When a (103)-oriented surface of LaRu₂ZnP (P4/nmm) is calculated with r2SCAN, the electron work function is 3.65 eV.
We ran r2SCAN on ZrMoC₂ (P6₃/mmc) and found that its magnetic moment is 0.00 μ_B/atom.